{"compound": "bare Si(001)-2×1 surface", "system": "neutral C atom on Si's site, in-plane supercell area 2.36 nm²", "method": "rev-vdW-DF2//r2SCAN+rVV10", "remark": "r2SCAN+rVV10 missed its lab check", "segregation energy from the ninth atomic layer to the sixth atomic layer (negative if favourable) [eV]": -0.05}
{"compound": "clean Si(001)-2×1, calculated in a cell of four dimers", "system": "neutral Sn atom on Si's site, 1.18 nm² cell", "method": "rev-vdW-DF2//r2SCAN+rVV10", "remark": "r2SCAN+rVV10 missed its lab check", "segregation energy from the ninth atomic layer to the sixth atomic layer (negative if favourable) [eV]": -0.02}
{"compound": "chlorine-passivated germanium (001) surface with 2×1 periodicity", "system": "neutral Sn atom on Ge's site, in-plane supercell area 1.28 nm²", "method": "rev-vdW-DF2//r2SCAN+rVV10", "remark": "r2SCAN+rVV10 missed its lab check", "segregation energy from the ninth atomic layer to the sixth atomic layer (negative if favourable) [eV]": -0.01}
{"compound": "hydrogen-covered silicon (001)-2×1 surface with its in-plane lattice parameter changed by −3.0%", "system": "neutral As atom on Si's site, in-plane supercell area 2.22 nm²", "method": "RPBE//r2SCAN+rVV10", "remark": "r2SCAN+rVV10 missed its lab check", "segregation energy from the ninth atomic layer to the sixth atomic layer (negative if favourable) [eV]": 0.01, "segregation energy from the ninth atomic layer to the top atomic layer, with that site's H gone to the gas as ½ H2 (negative if favourable) [eV]": -0.94}
{"compound": "H-covered Si(001)-2×1", "system": "neutral P atom on Si's site, 2.36 nm² cell", "method": "rev-vdW-DF2//r2SCAN+rVV10", "remark": "r2SCAN+rVV10 missed its lab check", "segregation energy from the ninth atomic layer to the sixth atomic layer (negative if favourable) [eV]": 0.01, "segregation energy from the ninth atomic layer to the top atomic layer, with that site's H gone to the gas as ½ H2 (negative if favourable) [eV]": -0.66}
{"compound": "hydrogen-passivated silicon (001) surface with 2×1 periodicity", "system": "neutral Ge atom on Si's site, in-plane supercell area 2.36 nm²", "method": "r2SCAN+rVV10", "remark": "this method missed its lab check", "segregation energy from the ninth atomic layer to the sixth atomic layer (negative if favourable) [eV]": 0.00}
{"compound": "bare Ge(001)-2×1 surface", "system": "neutral C atom on Ge's site, in-plane supercell area 1.28 nm²", "method": "HSE06-D3(BJ)//r2SCAN+rVV10", "remark": "r2SCAN+rVV10 missed its lab check", "segregation energy from the ninth atomic layer to the sixth atomic layer (negative if favourable) [eV]": -0.06}
{"compound": "clean Si(001)-2×1 treated in a periodic cell of four dimers", "system": "neutral Ga atom on Si's site, in-plane supercell area 1.18 nm²", "method": "RPBE//r2SCAN+rVV10", "remark": "r2SCAN+rVV10 missed its lab check; may include the trapping of the dopant's carrier", "segregation energy from the ninth atomic layer to the sixth atomic layer (negative if favourable) [eV]": -0.02}
{"compound": "hydrogen-passivated germanium (001) surface with 2×1 periodicity", "system": "neutral Sb atom on Ge's site, in-plane supercell area 1.28 nm²", "method": "HSE06-D3(BJ)//r2SCAN+rVV10", "remark": "r2SCAN+rVV10 missed its lab check", "segregation energy from the ninth atomic layer to the sixth atomic layer (negative if favourable) [eV]": -0.05, "segregation energy from the ninth atomic layer to the top atomic layer, with that site's H gone to the gas as ½ H2 (negative if favourable) [eV]": -1.35}